[r2SCAN] TiC (Fm3̄m, No. 225), helium trapped by the carbon vacancy, He next to 6 Ti and 12 C: lowest of the three local vibrational mode energies of He (host atoms fixed) = 35 meV, He vibrational energy ħω (middle of three modes, frozen host lattice) = 35 meV, energy of the highest of the three local vibrational modes of He in a frozen host lattice = 35 meV